Q: What does MACE-MPA-0 (machine-learned potential) give for Ga5AlAs2Sb4 (No. 156)?
A: The heat of formation is -0.2 eV per atom.

Q: What does SevenNet-0 (machine-learned potential) give for the Nb-Ni-In compound NbNi2In (No. 123)?
A: The incompressibility is 191 GPa.

Q: What does PET-OMAD-S (machine-learned potential) give for Ga2Al2B3Sb7 (No. 119)?
A: The incompressibility is 67 GPa.

Q: What does HSE06 give for Be2SnGeP2As2 (C2)?
A: The highest Γ-point phonon frequency of the simulation cell is 580.9 1/cm and the excess enthalpy over a mechanical mixture of I212121 BeSnPAs and I212121 BeGePAs is 10.94 meV per atom.

Task: estimate the OFR2 result for BaSbAsO6 (P312).
Answer: effective mass of electrons 0.43 m_e

Q: What does optB88-vdW give for the Mo-Ni compound MoNi2 (No. 63)?
A: The near-Fermi-level density of states (DOS, window half-width ≈ 0.2 eV) is 0.592 states/eV per atom.

Q: What does r2SCAN+rVV10 give for PbBi2O4 (R-3m)?
A: The hole conductivity effective mass (directional harmonic mean) is 1.620 m_e.

Task: estimate the r2SCAN result for lutetium scandium niobium oxide (LuScNb2O8) (No. 8) (cell parameters taken from LuAlNb2O8).
Answer: min. optical phonon freq. at Γ (imag. as negative) 71.47 1/cm

Task: estimate the PBEsol result for Rb3WO3F3 (No. 146) (cell parameters taken from K3WO3F3) (remark: without LO-TO splitting).
Answer: ω_max(Γ) 925 1/cm

Q: What does PBEsol give for tin lead silicide (Sn2PbSi) (No. 122) (under uniaxial strain of -1% in the [110] direction)?
A: The min. optical phonon freq. at Γ (imag. as negative) is 28.43 1/cm.

Q: What does PET-MAD-S 1.6 (machine-learned potential) give for indium gallium aluminum phosphide (In2Ga3AlP6) (No. 156)?
A: The min. optical phonon freq. at Γ (imag. as negative) is 40.13 1/cm, the lattice thermal conductivity (κ_xx + κ_yy + κ_zz)/3 at 300 K is 34.63 W/m-K, the basal-plane (⊥ c) lattice thermal conductivity at T = 300 K is 39.80 W/m-K, the lattice thermal conductivity κ_L along c at 300 K is 24.30 W/m-K and the average κ_L at 300 K (isotopically pure) is 35.37 W/m-K.

Q: What does optB88-vdW give for ZnCd2STe2 (No. 119)?
A: The mean atomic volume is 31 Å3/atom.

Q: What does r2SCAN-L give for indium aluminum nitride (InAl2N3) (No. 156) (under uniaxial strain of +2% in the [0001] direction)?
A: The mean atomic volume is 12 Å3/atom.

Task: estimate the r2SCAN result for Ba2ScNaO4 (P4/mmm).
Answer: D_calc 4.516 g cm⁻³, nearest-neighbor distance averaged over all atoms 2.267 Å, a-axis lattice constant 4.120 Å, length of lattice vector c 8.805 Å and ⟨d⟩ from the Na site to its 2 NNs 2.154 Å

Q: What does PET-OMat-S (machine-learned potential) give for Zr3TiBi2Sb2 (P3m1)?
A: The min. optical phonon freq. at Γ (imag. as negative) is 64.13 1/cm.

Task: estimate the LAK result for the Mg-Pt-Ag compound Mg2PtAg (No. 123).
Answer: ⟨v_F⟩ 8.825 10⁵ m/s

Task: estimate the PET-MAD-S 1.6 (machine-learned potential) result for Ba4Zn2BiAsSb2 (No. 6) (remark: without LO-TO splitting).
Answer: ω_max(Γ) 187 1/cm

Q: What does HSE06 give for potassium lead tin antimonide (K2PbSnSb2) (No. 156)?
A: The theoretical E_g^dir is 0.676 eV.

Q: What does PBEsol give for the Ni-Au-Pb compound Ni2AuPb (No. 123)?
A: The mean atomic volume is 15 Å3/atom.

Task: estimate the MACE-MPA-0 (machine-learned potential) result for Pb3Hg2SeTe4 (No. 166).
Answer: mean atomic volume 32 Å3/atom

Q: What does PET-OMat-S (machine-learned potential) give for Nb3AsP2 (No. 187)?
A: The elastic constant C44 is 168.5 GPa, the Poisson's ratio (Hill) is 0.242, the longitudinal sound velocity v_l (polycrystalline) is 6.853 km/s, the polycrystalline transverse sound velocity is 3.998 km/s and the Θ_D (elastic) is 516.3 K.

Q: What does HSE06 give for indium aluminum phosphide (In2Al3P5) (No. 119)?
A: The theoretical band gap is 2.3 eV.

Q: What does HSE06 give for Zn4OTe3 (No. 215) (under biaxial strain of -1.5% in the (001) plane)?
A: The min. optical phonon freq. at Γ (imag. as negative) is 62.05 1/cm.

Q: What does PBEsol give for IrAsTe (No. 198) (remark: doubtful: two programs disagree under PBEsol)?
A: The heat of formation is -0.5 eV per atom.